Calculated properties

formula & space group & system & theory & remark & formation energy E_f [eV] \\
\hline
Sc3GaAl2N6 & P-3m1 & neutral Sc vacancy (site 2 of 2), 48-atom cell, from the pure elements & MACE-MPA-0 (machine-learned potential) & - & 6.17 \\
Nb₄CoAs & P4/mcc, #124 & neutral vacant Co site, relative to the pure elements, supercell of 24 atoms & GGA-PBEsol & - & 2.79 \\
Pb₇Se₃Te₄ & Cm, #8 & neutral vacant Se site (site 2 of 3), relative to the pure elements, supercell of 42 atoms & LDA & doubtful: it includes the strain energy of another functional's geometry & 2.51 \\
Sc₅N₄ & R3̄m, #166 & neutral vacant N site (site 1 of 2), 36-atom simulation cell, N-rich chemical potentials & HSE & doubtful: it includes the strain energy of another functional's geometry & 4.69 \\
InAl₃As₃Sb & P3m1, #156 & neutral antisite As on the In sublattice, relative to the pure elements, supercell of 32 atoms & LDA & doubtful: it includes the strain energy of another functional's geometry & 1.53 \\
Fe6Co2PdNi3 & P2/m & neutral Ni-on-Fe antisite (next to 2 Co, 4 Fe, 5 Ni and 1 Pd), 24-atom cell, from the pure elements & PET-OMat-S (machine-learned potential) & - & -0.10 \\
V₃Rh₅ & Amm2, #38 & neutral vacant Rh site (site 3 of 3), 32-atom simulation cell, Rh-rich chemical potentials & AM05 & doubtful: it includes the strain energy of another functional's geometry & 3.22 \\
SnGe₁₂Si & R3m, #160 & neutral vacant Ge site (site 9 of 12), relative to the pure elements, supercell of 42 atoms & r²SCAN & doubtful & 2.84 \\
TaWMo2N4 & C2 & neutral Mo vacancy (site 2 of 2), 24-atom cell, from the pure elements & HSE & doubtful: it includes the strain energy of another functional's geometry & -1.83 \\
ordered Cd₀.₂₅Hg₀.₇₅Te & I4̄2m, #121 & neutral vacant Hg site (site 1 of 2), relative to the pure elements, supercell of 32 atoms & GGA-PBEsol & doubtful & 1.47 \\
BaAu3Ga2 & P6/mmm & neutral H interstitial, 36-atom cell, from the pure elements & r²SCAN+SOC & doubtful: it includes the strain energy of another functional's geometry & 0.34 \\
La₃Y₂ScTe₆ & C2/m, #12 & neutral vacant Te site (next to 3 La, 2 Sc and 1 Y), relative to the pure elements, supercell of 36 atoms & vdW-DF3-opt2 & doubtful: it includes the strain energy of another functional's geometry & 3.92 \\
Hg₃Zn₃Se₂Te₄ & Cm, #8 & neutral antisite Se on the Te sublattice (next to 3 Hg and 1 Zn), relative to the pure elements, supercell of 36 atoms & r²SCAN+rVV10 & - & -0.28 \\
Co₇Ga & Fm3̄m, #225 & neutral vacant Co site (next to 12 Co), 32-atom simulation cell, Ga-rich chemical potentials & GGA-PBEsol & - & 2.17 \\
La₂Pt₄AlSi₃ & C222, #21 & neutral Si interstitial, relative to the pure elements, supercell of 30 atoms & r²SCAN+SOC & doubtful: it includes the strain energy of another functional's geometry & 1.74 \\
Ti₃Ta₃C₄Si₂ & P3̄m1, #164 & neutral C interstitial, relative to the pure elements, supercell of 48 atoms & HSE & doubtful: it includes the strain energy of another functional's geometry & 0.33 \\
Hf₃FePt₁₂ & P4/mmm, #123 & neutral vacant Hf site (site 2 of 2), relative to the pure elements, supercell of 32 atoms & SevenNet-l3i5 (machine-learned potential) & - & 5.09 \\
TaMoSSe₃ & P3m1, #156 & neutral Ta interstitial, relative to the pure elements, supercell of 48 atoms & LAK & doubtful: it includes the strain energy of another functional's geometry & 0.85 \\
Sc₄GaC₂Bi & P6̄m2, #187 & neutral vacant Sc site (site 1 of 2), relative to the pure elements, supercell of 32 atoms & r²SCAN & - & 4.79 \\
MnPd₉Ni₂ & P4/mmm, #123 & neutral antisite Mn on the Ni sublattice, relative to the pure elements, supercell of 48 atoms & GGA-PBEsol & - & -0.81 \\
Mo₄SSe₃Te₄ & P1, #1 & neutral antisite S on the Mo sublattice (next to 2 S, 2 Se and 2 Te), relative to the pure elements, supercell of 24 atoms & HSE & doubtful: it includes the strain energy of another functional's geometry & 4.93 \\
Pt₂Pd₉Cu & P4/mmm, #123 & neutral antisite Cu on the Pt sublattice, relative to the pure elements, supercell of 48 atoms & GGA-PBEsol & - & -0.08 \\
Ta₅NbN₃ & R3, #146 & neutral vacant N site, relative to the pure elements, supercell of 36 atoms & r²SCAN+SOC & doubtful: it includes the strain energy of another functional's geometry & 2.35 \\
Lu2TiO5 & C2/c & neutral Ti vacancy, 32-atom cell, from the pure elements & HSE & doubtful: it includes the strain energy of another functional's geometry & 16.79 \\
Sc₅GeSe₅ & P1̄, #2 & neutral vacant Se site (site 1 of 3), relative to the pure elements, supercell of 33 atoms & GGA-PBEsol & doubtful: it relaxed to a cell whose proportions differ from the given one's by over 8% & 3.83 \\
SnPtS2Se2 & - & neutral Se vacancy (next to 1 Pt and 2 Sn) in a sheet, 36-atom cell, from the pure elements & GGA-PBEsol & - & 1.34 \\
MgCd₃SeTe₃ & P3m1, #156 & neutral F at an interstitial site, relative to the pure elements, supercell of 32 atoms & GGA-PBEsol & - & -2.76 \\
ordered Ta₀.₃₇₅Nb₀.₆₂₅P & P1, #1 & neutral antisite Nb on the Ta sublattice (site 2 of 2), relative to the pure elements, supercell of 32 atoms & r²SCAN+D3(BJ)-ATM+SOC & doubtful: it includes the strain energy of another functional's geometry & -0.18 \\
Ba2InGa7 & P-4m2 & neutral O interstitial, 30-atom cell, from the pure elements & HSE & doubtful: it includes the strain energy of another functional's geometry & -2.60 \\
GaAlSb2 & C222 & neutral Ga-on-Al antisite (site 2 of 2), 24-atom cell, from the pure elements & r²SCAN+D4 & doubtful: it includes the strain energy of another functional's geometry & 0.06 \\
CsNaTlBi & R3m, #160 & neutral Tl interstitial, relative to the pure elements, supercell of 32 atoms & LDA & doubtful: it includes the strain energy of another functional's geometry & 0.46 \\
La₂RuZn₃ & R3̄m, #166 & neutral vacant La site, relative to the pure elements, supercell of 24 atoms & vdW-DF-cx & doubtful: it includes the strain energy of another functional's geometry & 1.80 \\